Simulation summary

Crystal & Space group & Case & Theory & Remark & Result \\
\hline
amorphous indium-zinc oxide (2:1 In:Zn) & - & Zn atom (bonded to 4 O; 2.73 Å from the defect) at interstitial H (charge -1; as H on metal; nearest metals Zn at 1.6 Å, Zn at 2.2 Å, Zn at 2.7 Å, In at 2.8 Å and Zn at 3.0 Å) & r2SCAN & such values missed their lab check; a learned potential made the glass; usually not the lowest form at this charge; includes a lasting rearrangement of the glass & ⁶⁷Zn quadrupole coupling constant (C_Q) 21.7 MHz; electric field gradient asymmetry parameter 0.48 \\
aminated monoclinic HfO2(001), with 3.8 bridging NH2 and 3.8 bridging OH per nm², then modified (added HF: 5.7 per nm²) & - & recoil ejection of NH3 from the surface, kick along the outward normal to the group NH3 as a whole, which has no covalent bonds to the surface and whose N lies 0.73 Å below the highest atom, 1.06 nm² cell at 0 K & r²SCAN molecular dynamics & not checked against measurements & outward E_kin of NH₃ after escape (estimate for 0.6074 eV recoil) 0.01 eV; outward E_kin of NH₃ after escape (estimate for 0.7644 eV recoil) 0.17 eV; outward E_kin of NH₃ after escape (estimate for 1.274 eV recoil) 0.66 eV \\
thermal atomic layer deposition of Ni on Ni(111) using Ni(iPr-dad)2 followed by O₃ and then H₂ & - & doses: 10 Pa for 2 s then 100 Pa for 10 s then 100 Pa for 10 s, with 5 s purges, iPr-dad: 1,4-diisopropyl-1,4-diazabutadiene & a mean-field microkinetic model on rev-vdW-DF2 (worse than guessing on published processes) & this model missed its lab check; may miss an oxide, with no Hubbard U; the model has no sink for the precursor's carbon, so any that stays limits growth; no sign that the precursor is stable; the precursor may go on decomposing, so the real window may end far lower; the film may be impure & upper temperature limit of the ALD window (scanned from 50 to 400 °C) 400 °C \\
solid Fe(C8H15N2O)2 (C8H15N2O has SMILES CC([O-])=C(C)N=NC(C)(C)C) & - & molecular crystal, space group P21, 6 formula units per primitive cell & rev-vdW-DF2 & this method missed its lab check on differences between like compounds; this functional's sublimation energies depend on the pseudopotentials & ΔE_sub (static, no vibrations) 127.0 kJ mol⁻¹; enthalpy of sublimation at 298 K, estimated as the static sublimation energy minus 2RT 122.0 kJ mol⁻¹; cohesive energy of the crystal relative to unrelaxed molecules 136.2 kJ mol⁻¹; energy of the gas-phase optimised molecule relative to the isolated molecule in its crystal conformation -9.2 kJ mol⁻¹ \\
SiH₃N(CH₃)₂* → N(CH₃)₂* + SiH₃* on tetragonal WSi₂(112) (Si-terminated) with 9.6 CO/nm² preadsorbed & - & 1.24 nm² cell & rev-vdW-DF2 & this method missed its lab check on clean surfaces' barriers; the layer has a lower arrangement that the search missed; the surface itself rearranges; counts from the reactant's rearranged layer; the top may be too high, as its layer is in a higher form than the reactant's; the search may have missed a lower arrangement of the layer; may include a further rebuilding of the surface; the layer is metastable; it binds differently on the clean surface & transition-state destabilization relative to the clean surface, both energies referenced to the gas (positive = less stable) 1.44 eV \\
Sr and Si co-doped wurtzite GaN (25% and 25% of cation sites, respectively) & - & stress-free, one quasi-random Ga24Sr12Si12N48 cell, single domain & HSE06 & the same calculation in r2SCAN+rVV10 missed its lab check; functionals disagree widely & d33 0.7 pm/V; clamped-film piezoelectric coefficient d33,f along c -0.43 pm/V \\
Fe (iron) & Im3̄m & in tension along [110], other stresses relaxed & PBEsol & not checked against measurements; approximate; only a few wavevectors were tested & elastic-instability-limited theoretical strength (true stress) 29.8 GPa; tensile engineering strain at first instability 14.7 % \\
In-Ga-Zn oxide (amorphous, 1:4:1 metal atomic ratio) & - & O atom (of those within 4 Å) whose 1s level changes most at an O vacancy holding one H (charge -1; with two electrons trapped on metals) & HSE06 on r²SCAN geometries & such values missed their lab check; a learned potential made the glass; some sites may ionize in a larger cell; some sites include a lasting rearrangement of the glass; most sites are probably less stable than at charge +1 & unsigned ¹⁷O QCC (C_Q), avg. of 26 sites 4.66 MHz; minimum magnitude of the ¹⁷O quadrupolar coupling constant C_Q over 26 sites 1.89 MHz; max abs(C_Q) of ¹⁷O over 26 sites 7.76 MHz; 1σ spread in the magnitude of C_Q(¹⁷O) across 26 sites 1.47 MHz; ¹⁷O NMR quadrupolar coupling magnitude abs(C_Q), averaged over the 5 sites with 2 O–Ga and 1 O–Zn bonds each 5.14 MHz; mean ¹⁷O abs(C_Q), 4 sites bonded to 3 Ga 5.72 MHz \\
thermally driven ALD of Ni₂Al₃ on (101̄1)-oriented, Al-terminated Ni₂Al₃ with the pulse sequence NiCl₂ → AlH₃(N(CH₃)₃) & - & doses: 10 Pa for 2 s then 100 Pa for 10 s, with 5 s purges & a mean-field microkinetic model on r²SCAN+rVV10//rev-vdW-DF2 (worse than guessing on published processes) & this model missed its lab check; growth may be false or begin too cold, as the functionals may put it too far downhill; growth from the precursor alone may be false; some by-products' volatility is assumed; the cycles deposit an excess of the co-reactant's metal, off the film's composition; the amount may depend on the film's assumed reach; the co-reactant alone keeps depositing its own metal & net Al atom uptake per ALD cycle at 200 °C 22000 atoms/nm²; net Ni atom uptake per ALD cycle at 200 °C 14 atoms/nm²; net Al atom uptake per ALD cycle at 300 °C 1.7e+06 atoms/nm²; net Ni atom uptake per ALD cycle at 300 °C 23 atoms/nm²; net Al atom uptake per ALD cycle at 400 °C 1.1e+07 atoms/nm²; net Ni atom uptake per ALD cycle at 400 °C 30 atoms/nm² \\
O₂ adsorbed on the Rh(211) surface precovered with 7.5 × 10^14 O atoms/cm² & - & 1.07 nm² cell & r²SCAN+rVV10//rev-vdW-DF2 & the same calculation in rev-vdW-DF2 missed its lab check on clean surfaces; an adsorbed state may be short-lived; the slab's lower magnetic state isn't used & E_ads (negative if bound) -1.16 eV \\
clean In₀.₅Ga₀.₅As(110) surface & - & etch step *AsH2 + *AsH → *As + AsH3(g) (AsH3 forming from AsH2 and a neighbouring AsH; once the site has reacted with 3 HBr), 1.46 nm² cell & r²SCAN+rVV10 & not checked against measurements; a higher saddle may lie on the way; the alloy is an ordered stand-in; the initial surface may have a lower form & activation energy 1.85 eV \\
chlorine substituting for copper at the coincidence interface between Al-terminated θ-CuAl₂(001) and O-terminated α-quartz SiO₂(0001) & - & substituting for Cu 1.3 Å from the interface plane, one solute atom per 1.08 nm², matched at 3:5 surface cells, rotated by 15°, SiO2 strained by 3.5% and -0.4% & r2SCAN & not checked against measurements; an idealized interface, with no sites tried inside the SiO2; the partner has distorted; a lower structure may exist; the solute relaxes over 1 Å off that site & segregation energy from its most stable form, off the lattice sites beside an empty Cu site, in bulk CuAl2 (negative if bound) -1.92 eV \\
missing O atom with 2 F atoms added, near the boundary of monoclinic HfO₂(001) on amorphous SiO₂ & - & 1.5 Å into the monoclinic HfO2 from interface 1 & HSE06 & one site in one model; this method missed its lab check & isotropic 177Hf hyperfine splitting constant of the atom bearing the most spin density, in the -1 charge state -90.8 MHz \\
ZrN(100) + 2.4 F/nm² (adsorbed on the bare surface) & - & 0.84 nm² cell & r²SCAN+rVV10 & - & vacuum level relative to the Fermi level 3.78 eV; work function change upon surface modification 1.49 eV \\
TiC (titanium carbide) & Fm3̄m & interstitial N atom, most stable site, N takes a site of C and pushes that atom out, N next to 6 Ti, host C displaced off the lattice sites, N taken from NH3 with release of H2 & r2SCAN & not checked against measurements; the lowest interstitial has a host atom off its site, which may take a high barrier to reach; in the undisturbed crystal it would dissolve less, bind to vacancies much more strongly and perhaps move faster & solution energy without ZPE correction 2.12 eV; dissolution energy including zero-point vibrational energy 1.70 eV \\
one Re atom on free-standing pristine monolayer 1T-PtS2 & - & - & RPBE on r²SCAN+rVV10 geometries & the same calculation in r2SCAN+rVV10 missed its lab check; may not be converged & E_TS (through-sheet penetration, free atom = 0) -2.59 eV \\
the aqueous cleavage of the Ge-Ge bond of GeH3-GeH3 (a cluster model of germanium) by OH⁻ with N(CH3)4⁺ & - & 3 further explicit waters, etchant at 1 mol/L, its parts already together, direct path with no adduct & r²SCAN-D4/SMD//B3LYP-D4 & this method missed its lab check; a structure keeps a stray imaginary mode & Gibbs energy ΔG of transition state 2 (transfer of hydrogen) relative to the infinitely separated reactants at 25 °C 87.5 kJ mol⁻¹ \\
amorphous In-Ga-Zn oxide (In:Ga:Zn = 2:1:3) & - & O atom (bonded to 2 In and 2 Zn at 1.94 to 2.28 Å), defect-free, quenched sample 6 & r2SCAN & such values missed their lab check; a learned potential made the glass & oxygen-17 quadrupolar coupling C_Q 1.54 MHz; electric field gradient asymmetry parameter 0.89 \\
α-cristobalite SiO₂(101) surface with 4.9 single silanol groups per nm² & - & band of the antisymmetric N-C stretch of CH3 bonded to N (mixed with the rock of CH3 bonded to N; the lower in wavenumber of 2 such; one mode per cell) at the reacting site before the step O-Hf(C5H5)(NMe2)2* → O-HfH(C5H5)(NMe2)* + MeN=CH2 (earlier: HfCp(NMe2)3 binds at O-H and loses NMe2 as HNMe2), 1.6 nm² cell & PBEsol & not checked against measurements & IR intensity per cell with the field normal to the surface 0.5 km/mol \\
zinc-blende cadmium telluride & F4̄3m & vacancy on the Te sublattice, net spin 1 μB at charge +1 and 0 μB at charge 0 & HISS + one-dimensional multiphonon theory with HSE06 coupling & one charge is never the lowest (negative U); one vibration describes it poorly; near or past the s-wave limit, so it only shows fast capture; such values missed their lab check badly, and real capture can be far faster & direct nonradiative multiphonon electron capture cross section at T = 300 K, initial charge state +1 2.8e-13 cm² \\
NH₂/H-terminated AlN(101̄0) (one NH₂ on each surface Al, one H on each surface N) & - & band of the Al-N stretch of NH2 bonded to Al (the higher in wavenumber of 2 such; one mode per cell) at the reacting site before the step N-H* + MoO2Cl2 → N-MoO2Cl* + HCl, 0.9 nm² cell & r²SCAN+rVV10 & - & average length of the bonds undergoing the stretching vibration 1.829 Å; Cartesian IFC between the bonded atoms in the bond direction 15.4 eV/Å² \\
single Co atom adsorbed at the B step edge (triangular microfacet) of Os(0001) & - & - & transition-state theory on RPBE with r²SCAN+rVV10's prefactor & the same calculation in r2SCAN+rVV10 missed its lab check on barriers & single-path hop rate of a step-attached adatom along the step foot at 25 °C 16000 s⁻¹; single-path hop rate of a step-attached adatom along the step foot at 100 °C 690000 s⁻¹; single-path hop rate of a step-attached adatom along the step foot at 250 °C 5.1e+07 s⁻¹; single-path hop rate of a step-attached adatom along the step foot at 400 °C 5.6e+08 s⁻¹ \\
β-Si3N4(10-10) with 4.5 NH2 and 4.5 NH per nm² & - & band of the antisymmetric N-H stretch of hydrogen-bonded NH2 bonded to Si (6 modes per cell) at the reacting site before the step N-H* + HfCl4 → N-HfCl3* + HCl, 1.3 nm² cell & PBEsol & not checked against measurements; rough, from few k-points & IR intensity per cell summed over both in-plane directions 180 km/mol \\
gas-phase ion-pair formation e⁻ + CoCp(CO)(SMe2) → Co(CO)(SMe2)⁺ + Cp⁻ + e⁻ & - & - & B2GP-PLYP-D3(BJ)//ωB97X-D3(BJ) & not checked against measurements; a ground state's spin is unsure & thermochemical threshold at 0 K 8.01 eV \\
W(110), with half a layer of O in threefold hollows (2×1) & - & F atom (in F5Mo; bonded to Mo; F-Mo 1.82 Å) of reacted MoF6 (split into F5Mo (on O and W) and F (on W)), coverage 0.88 per nm² & r²SCAN on r²SCAN+rVV10 geometries & other products may be lower & ground-state q_Bader(F) -0.55 e; F Bader charge (core-hole state, incl. hole charge) 0.03 e; adsorbate Bader electron gain in the core-hole state (overstates charge transfer) 0.82 \\
In-Ga-Zn oxide (amorphous, 2:3:1 metal atomic ratio) & - & Ga atom (bonded to 5 O at 1.83 to 2.20 Å), defect-free, quenched sample 8 & r2SCAN & such values missed their lab check; a learned potential made the glass; the sign means little, as η is near 1 & ⁷¹Ga quadrupole coupling constant (C_Q) -13.3 MHz; electric field gradient asymmetry parameter 0.97 \\
Ru(CO)₄_ads → Ru(CO)₃_ads + CO_ads on the Ru(0001) slab (areal density of preadsorbed CO = 3.9 nm⁻²) & - & 1.02 nm² cell & harmonic transition-state theory on rev-vdW-DF2 & this method missed its lab check on clean surfaces' barriers; a ligand is bound by another atom than usual; an adsorbed state may be short-lived; the barrier may be far too high, as the top wasn't joined to the reactant; no saddle, as the path falls straight to the products; may be too fast, as any rise to the separated fragments isn't counted & log10 k_fwd (s⁻¹) at 200 °C 9.8; log10 k_fwd (s⁻¹) at 300 °C 10.5; log10 k_fwd (s⁻¹) at 400 °C 11.1 \\
reaction Mo(CH2CHCH2)Cp(CO)2* → Mo(cyclo[CCHCHCHCH])(CH2CHCH2)(CO)2* + H* on Mo(110) precovered with 9.1 CO per nm² & - & 1.75 nm² cell & harmonic transition-state theory on r²SCAN+rVV10//rev-vdW-DF2 & the same calculation in rev-vdW-DF2 missed its lab check on clean surfaces' barriers; the barrier may be far too high, as the path may not begin at the reactant's lowest pose; any barrier to entering the layer is left out; may be too fast, as any rise to the separated fragments isn't counted & log10 γ (reaction probability per gas-phase collision with the surface, no blocking by the layer, 300 °C) 0.0 \\
adsorbed SiH₃(NiPr₂) on the Si₀.₅Ge₀.₅(100)-2×1 surface with singly Cl-terminated dimers (one Cl per dimer atom) & - & coverage 0.82 per nm², reacted: split into SiC6H16NCl (with Cl from the surface, unbound) and H (on Ge), 1 Si-H bond opened & HSE06-D3//r²SCAN+rVV10 & not checked against measurements; one random arrangement of the alloy; other products may be lower & energy change on reactive adsorption of the gas-phase molecule (negative if exothermic) -1.07 eV \\
S substituting for Si at the coincidence interface of tetragonal WSi2(110) with N-terminated TiN(111) & - & substituting on the most open Si site, one solute atom per 0.71 nm², matched at 4:9 surface cells, rotated by 0.2°, TiN strained by 1.2% and 0.4% & r2SCAN & not checked against measurements; an idealized interface, with no sites tried inside the TiN & E_seg relative to a substitutional site in bulk WSi₂ (negative if bound) -1.60 eV \\
a 3-atom Nb cluster on bare β-Mo2N(001) & - & lowest form found, unreacted with the surface & PBEsol & the same calculation in r2SCAN+rVV10 missed its lab check; rests on an intact structure that is metastable against reacting with the surface & per-atom dissociation energy of the supported cluster into isolated adatoms 0.44 eV; adatom detachment energy (one atom, final state an isolated adatom) 0.75 eV; formation energy per atom relative to the bulk metal 1.18 eV \\
amorphous indium-zinc oxide (1:2 In:Zn) & - & O atom (bonded to 1 In and 2 Zn; 3.78 Å from the defect) at two interstitial H from a split H2 (charge 0; as one H on metal and a hydroxyl; the metals nearest to either H are Zn at 1.6 Å, Zn at 2.4 Å, Zn at 2.4 Å, Zn at 2.5 Å and In at 2.6 Å) & LAK on r²SCAN geometries & such values missed their lab check; a learned potential made the glass & oxygen-17 quadrupolar coupling C_Q 4.27 MHz \\